Calculations on the tetragonal P42/nmc phase of Hf0.5Zr0.5O2 with Y (6.25% of cation sites) and Gd (6.25% of cation sites), charge-balanced by vacancies on 3.12% of the O sublattice (stress-free, one quasi-random Hf14Zr14Y2Gd2O62 cell) with r2SCAN+rVV10 (remark: not checked against measurements; the tetragonal cell is distorted, and is tetragonal only on average; nearer to cubic than to tetragonal) yield a shortest edge of the pseudocubic cell of 5.120 Å, a middle edge of the pseudocubic cell of 5.131 Å and a longest edge of the pseudocubic cell of 5.133 Å.

With r²SCAN, we obtain for monoclinic (P21/c) HfO2 with Sc on 6.25% of the cation sites and Nb on 6.25% of the cation sites (stress-free, one quasi-random Hf28Sc2Nb2O64 cell) (remark: not checked against measurements) a shortest edge of the pseudocubic cell of 5.101 Å, a middle edge of the pseudocubic cell of 5.171 Å and a longest edge of the pseudocubic cell of 5.285 Å.

Calculations on tetragonal (P42/nmc) HfO2 with Gd on 12.5% of the cation sites and compensating vacancies on 3.12% of the O sites (clamped to the polar phase's (111) plane at +2% biaxial strain, in its own lowest orientation, one quasi-random Hf28Gd4O62 cell) with r2SCAN+rVV10 (remark: not checked against measurements; the tetragonal cell is distorted, and is tetragonal only on average) yield a shortest edge of the pseudocubic cell of 5.159 Å, a middle edge of the pseudocubic cell of 5.159 Å and a longest edge of the pseudocubic cell of 5.168 Å.

Calculations on Hf0.5Zr0.5O2 + 18.8 at.% Bi (cation basis), orthorhombic Pbca, antipolar, with 4.69% of O sites empty to balance the dopant charge (stress-free, one quasi-random Hf13Zr13Bi6O61 cell) with r²SCAN (remark: not checked against measurements) yield a shortest edge of the pseudocubic cell of 5.079 Å, a middle edge of the pseudocubic cell of 5.176 Å and a longest edge of the pseudocubic cell of 5.335 Å.

With LDA, we obtain for monoclinic (P21/c) HfO2 with Ce on 12.5% of the cation sites, with the dopants clustered on neighbouring sites (stress-free, Hf28Ce4O64 cell) a shortest edge of the pseudocubic cell of 5.109 Å, a middle edge of the pseudocubic cell of 5.185 Å and a longest edge of the pseudocubic cell of 5.256 Å.

Calculations on O-deficient Si-doped monoclinic ZrO2 (P21/c), 3.12% of cations replaced by Si and 3.12% of O sites vacant without charge compensation (stress-free, one quasi-random Zr31SiO62 cell) with GGA-PBEsol (remark: not checked against measurements) yield a shortest edge of the pseudocubic cell of 5.127 Å, a middle edge of the pseudocubic cell of 5.192 Å and a longest edge of the pseudocubic cell of 5.294 Å.

Calculations on ZrO2:Mg (3.12 cat%) in the monoclinic P21/c phase with compensating V_O on 1.56% of sites (clamped to the polar phase's (001) plane at +1% biaxial strain, in its own lowest orientation, one quasi-random Zr31MgO63 cell) with GGA-PBEsol (remark: not checked against measurements) yield a shortest edge of the pseudocubic cell of 5.099 Å, a middle edge of the pseudocubic cell of 5.250 Å and a longest edge of the pseudocubic cell of 5.300 Å.

Calculations on ZrO2 in the tetragonal P42/nmc structure with Mg replacing 6.25% of the cations, charge-balanced by vacancies on 3.12% of the O sites (stress-free, one quasi-random Zr30Mg2O62 cell) with r²SCAN (remark: not checked against measurements) yield a shortest edge of the pseudocubic cell of 5.091 Å, a middle edge of the pseudocubic cell of 5.095 Å and a longest edge of the pseudocubic cell of 5.185 Å.

Calculations on monoclinic P21/c HfO2 (clamped to the polar phase's (111) plane at -1% biaxial strain, in its own lowest orientation) with r²SCAN (remark: not checked against measurements; the monoclinic phase is strongly distorted) yield a shortest edge of the pseudocubic cell of 5.047 Å, a middle edge of the pseudocubic cell of 5.162 Å and a longest edge of the pseudocubic cell of 5.382 Å.

Calculations on Hf0.75Zr0.25O2 in the tetragonal P42/nmc structure with Ga replacing 6.25% of the cations, charge-balanced by vacancies on 1.56% of the O sites (stress-free, one quasi-random Hf23Zr7Ga2O63 cell) with r²SCAN (remark: not checked against measurements; the tetragonal cell is distorted, and is tetragonal only on average; the atoms moved further after the cell was relaxed, which leaves some stress) yield a shortest edge of the pseudocubic cell of 5.066 Å, a middle edge of the pseudocubic cell of 5.076 Å and a longest edge of the pseudocubic cell of 5.194 Å.

With HSE, we obtain for charge-compensated V-doped monoclinic Hf0.5Zr0.5O2 (P21/c) with V on 12.5% of the metal sites and metal vacancies on 3.12% of the metal sites (stress-free, one quasi-random Zr14Hf13V4O64 cell) (remark: not checked against measurements) a shortest edge of the pseudocubic cell of 5.095 Å, a middle edge of the pseudocubic cell of 5.126 Å and a longest edge of the pseudocubic cell of 5.352 Å.

With r²SCAN, we obtain for Y,Ga-codoped m-Hf0.5Zr0.5O2 (P21/c), 6.25% Y and 6.25% Ga per cation site, compensating V_O on 3.12% of O sites (stress-free, one quasi-random Hf14Zr14Y2Ga2O62 cell) (remark: not checked against measurements) a shortest edge of the pseudocubic cell of 5.153 Å, a middle edge of the pseudocubic cell of 5.186 Å and a longest edge of the pseudocubic cell of 5.320 Å.

Calculations on monoclinic (P21/c) HfO2 with La on 6.25% of the cation sites and Mo on 3.12% of the cation sites (stress-free, one quasi-random Hf29La2MoO64 cell) with LDA (remark: not checked against measurements) yield a shortest edge of the pseudocubic cell of 5.085 Å, a middle edge of the pseudocubic cell of 5.175 Å and a longest edge of the pseudocubic cell of 5.235 Å.

With GGA-PBEsol, we obtain for Pca2₁ Hf0.5Zr0.5O2 with an uncompensated oxygen-vacancy concentration of 1.56% of the O sublattice (clamped to the polar phase's (001) plane at -2% biaxial strain, in its own lowest orientation, one quasi-random Hf16Zr16O63 cell) (remark: not checked against measurements) a shortest edge of the pseudocubic cell of 4.934 Å, a middle edge of the pseudocubic cell of 5.136 Å and a longest edge of the pseudocubic cell of 5.256 Å.

Calculations on polar orthorhombic (Pca21) ZrO2 with Y on 6.25% of the cation sites and compensating vacancies on 1.56% of the O sites (clamped to the polar phase's (001) plane at -2% biaxial strain, in its own lowest orientation, one quasi-random Zr30Y2O63 cell) with GGA-PBEsol (remark: not checked against measurements) yield a shortest edge of the pseudocubic cell of 4.964 Å, a middle edge of the pseudocubic cell of 5.160 Å and a longest edge of the pseudocubic cell of 5.290 Å.

With r2SCAN+rVV10, we obtain for Hf0.5Zr0.5O2:Sr (3.12 cat%) in the monoclinic P21/c phase with compensating V_O on 1.56% of sites (clamped to the polar phase's (001) plane at +3% biaxial strain, in its own lowest orientation, one quasi-random Zr16Hf15SrO63 cell) (remark: not checked against measurements) a shortest edge of the pseudocubic cell of 5.109 Å, a middle edge of the pseudocubic cell of 5.197 Å and a longest edge of the pseudocubic cell of 5.420 Å.

Calculations on ZrO2:Ca (3.12 cat%) in the monoclinic P21/c phase with compensating V_O on 1.56% of sites (clamped to the polar phase's (001) plane at -3% biaxial strain, in its own lowest orientation, one quasi-random Zr31CaO63 cell) with LDA (remark: not checked against measurements) yield a shortest edge of the pseudocubic cell of 4.869 Å, a middle edge of the pseudocubic cell of 5.058 Å and a longest edge of the pseudocubic cell of 5.376 Å.

Calculations on tetragonal (P42/nmc) ZrO2 with Te on 6.25% of the cation sites (stress-free, one quasi-random Zr30Te2O64 cell) with HSE (remark: not checked against measurements; the tetragonal cell is distorted, and is tetragonal only on average) yield a shortest edge of the pseudocubic cell of 5.107 Å, a middle edge of the pseudocubic cell of 5.119 Å and a longest edge of the pseudocubic cell of 5.256 Å.

With r2SCAN+rVV10, we obtain for Lu/Nb co-substituted ZrO2 (monoclinic, P21/c) with cation fractions of 12.5% and 12.5%, respectively (stress-free, one quasi-random Zr24Lu4Nb4O64 cell) (remark: not checked against measurements) a shortest edge of the pseudocubic cell of 5.120 Å, a middle edge of the pseudocubic cell of 5.233 Å and a longest edge of the pseudocubic cell of 5.278 Å.

With r2SCAN+rVV10, we obtain for non-polar orthorhombic Hf0.5Zr0.5O2 (space group Pbcn) doped with 37.5 cat.% Sn (stress-free, one quasi-random Sn12Hf10Zr10O64 cell) (remark: not checked against measurements) a shortest edge of the pseudocubic cell of 4.888 Å, a middle edge of the pseudocubic cell of 5.203 Å and a longest edge of the pseudocubic cell of 5.696 Å.

Calculations on antipolar orthorhombic Hf0.5Zr0.5O2 (Pbca) with 6.25 cat.% Y, 3.12 cat.% Ge and charge-compensating oxygen vacancies (1.56% of O sites) (stress-free, one quasi-random Zr15Hf14Y2GeO63 cell) with r²SCAN (remark: not checked against measurements) yield a shortest edge of the pseudocubic cell of 5.049 Å, a middle edge of the pseudocubic cell of 5.082 Å and a longest edge of the pseudocubic cell of 5.256 Å.

Calculations on polar orthorhombic (Pca21) ZrO2 with Al on 6.25% of the cation sites and compensating vacancies on 1.56% of the O sites (clamped to the polar phase's (001) plane at +3% biaxial strain, in its own lowest orientation, one quasi-random Zr30Al2O63 cell) with GGA-PBEsol (remark: not checked against measurements) yield a shortest edge of the pseudocubic cell of 4.940 Å, a middle edge of the pseudocubic cell of 5.184 Å and a longest edge of the pseudocubic cell of 5.398 Å.

With GGA-PBEsol, we obtain for Hf0.5Zr0.5O2:Ba (3.12 cat%) in the monoclinic P21/c phase with compensating V_O on 1.56% of sites (clamped to the polar phase's (111) plane at 0% biaxial strain, in its own lowest orientation, one quasi-random Zr16Hf15BaO63 cell) (remark: not checked against measurements) a shortest edge of the pseudocubic cell of 5.102 Å, a middle edge of the pseudocubic cell of 5.195 Å and a longest edge of the pseudocubic cell of 5.387 Å.

With GGA-PBEsol, we obtain for monoclinic (P21/c) ZrO2 with La on 12.5% of the cation sites and compensating vacancies on 3.12% of the O sites (clamped to the polar phase's (001) plane at -2% biaxial strain, in its own lowest orientation, one quasi-random Zr28La4O62 cell) (remark: not checked against measurements) a shortest edge of the pseudocubic cell of 5.025 Å, a middle edge of the pseudocubic cell of 5.152 Å and a longest edge of the pseudocubic cell of 5.460 Å.

With r²SCAN, we obtain for the polar Pca2₁ phase of Hf0.5Zr0.5O2 with 6.25 cat.% Gd and compensating vacancies on 1.56% of O sites (clamped to the polar phase's (111) plane at +3% biaxial strain, in its own lowest orientation, one quasi-random Hf15Zr15Gd2O63 cell) (remark: not checked against measurements) a shortest edge of the pseudocubic cell of 5.144 Å, a middle edge of the pseudocubic cell of 5.151 Å and a longest edge of the pseudocubic cell of 5.348 Å.

With GGA-PBEsol, we obtain for antipolar orthorhombic (Pbca) Hf0.5Zr0.5O2 with Sc on 6.25% of the cation sites and compensating vacancies on 1.56% of the O sites (clamped to the polar phase's (001) plane at -2% biaxial strain, in its own lowest orientation, one quasi-random Hf15Zr15Sc2O63 cell) (remark: not checked against measurements) a shortest edge of the pseudocubic cell of 4.933 Å, a middle edge of the pseudocubic cell of 5.128 Å and a longest edge of the pseudocubic cell of 5.237 Å.

Calculations on polar orthorhombic ZrO2 with Si substituting for 6.25% of the cations (clamped to the polar phase's (001) plane at -3% biaxial strain, in its own lowest orientation, one quasi-random Zr30Si2O64 cell) with r2SCAN+rVV10 (remark: not checked against measurements) yield a shortest edge of the pseudocubic cell of 4.897 Å, a middle edge of the pseudocubic cell of 5.147 Å and a longest edge of the pseudocubic cell of 5.351 Å.

Calculations on Hf0.5Zr0.5O2:Er (6.25 cat%) in the monoclinic P21/c phase with compensating V_O on 1.56% of sites (stress-free, one quasi-random Hf15Zr15Er2O63 cell) with HSE (remark: not checked against measurements) yield a shortest edge of the pseudocubic cell of 5.169 Å, a middle edge of the pseudocubic cell of 5.195 Å and a longest edge of the pseudocubic cell of 5.332 Å.

Calculations on tetragonal (P42/nmc) ZrO2 with Ge on 6.25% of the cation sites (clamped to the polar phase's (001) plane at -3% biaxial strain, in its own lowest orientation, one quasi-random Zr30Ge2O64 cell) with r²SCAN (remark: not checked against measurements) yield a shortest edge of the pseudocubic cell of 4.901 Å, a middle edge of the pseudocubic cell of 5.159 Å and a longest edge of the pseudocubic cell of 5.308 Å.

Calculations on N-doped tetragonal (P42/nmc) HfO2 with N on 3.12% of anion sites and charge-compensating O vacancies on 1.56% of O sites (stress-free, Hf32O61N2 cell) with LDA (remark: not checked against measurements) yield a shortest edge of the pseudocubic cell of 5.007 Å, a middle edge of the pseudocubic cell of 5.010 Å and a longest edge of the pseudocubic cell of 5.083 Å.

With r²SCAN, we obtain for monoclinic (P21/c) ZrO2 with Al on 12.5% of cation sites and F on 6.25% of anion sites (stress-free, one quasi-random Zr28Al4O60F4 cell) (remark: not checked against measurements) a shortest edge of the pseudocubic cell of 5.109 Å, a middle edge of the pseudocubic cell of 5.129 Å and a longest edge of the pseudocubic cell of 5.365 Å.

With r2SCAN+rVV10, we obtain for charge-compensated W-doped monoclinic Hf0.5Zr0.5O2 (P21/c) with W on 6.25% of the metal sites and metal vacancies on 3.12% of the metal sites (stress-free, one quasi-random Zr15Hf14W2O64 cell) (remark: not checked against measurements) a shortest edge of the pseudocubic cell of 5.102 Å, a middle edge of the pseudocubic cell of 5.184 Å and a longest edge of the pseudocubic cell of 5.273 Å.